Computed values

formula & method & distance to the nearest Co atom (at the easiest hop's saddle) [Å] & height above the clean surface's outermost atom (at the easiest hop's saddle) [Å] & Bader charge (at the easiest hop's saddle) [e] & magnitude of its Hirshfeld spin moment (at the easiest hop's saddle) [μB] \\
\hline
Ru adatom on Co(10-10) & RPBE & 2.28 & 1.38 & -0.17 & 2.07 \\